Calculated properties

When Er4I5 (space group C2/m) is calculated with r²SCAN+rVV10, the bulk modulus (K) is 26.1 GPa.
We ran r²SCAN on In6La2Sr (space group P6/mmm) and found that its reflectivity (450 nm) is 46 %, its reflectivity (550 nm) is 55 %, its reflectivity (633 nm) is 60 % and its reflectivity (650 nm) is 62 %.
We ran r²SCAN on Na4CaSi2Se6 (space group C2) and found that its cell volume per atom is 25 Å3/atom.
We ran r²SCAN on WFeRhIr (space group I-4m2) and found that its L* value is 81, its CIE 1976 a* coordinate is -1, its b* coordinate in CIELAB colour space is 1 and its chroma in the CIE L*a*b* colour space is 2.